[r2SCAN+rVV10] AlSb(110) clean surface, neutral Be atom on Al's site, cell cross-section 1.61 nm² parallel to the surface: average distance from the beryllium atom in the uppermost atomic layer to the host atoms bonded to it = 2.43 Å, average bond length between Be in the second atomic layer and its host neighbors = 2.48 Å, average Be–host bond length for Be in the third atomic layer = 2.49 Å, mean length of the Be atom's bonds to the host in the fourth atomic layer = 2.49 Å, average Be–host bond length for Be in the sixth atomic layer = 2.49 Å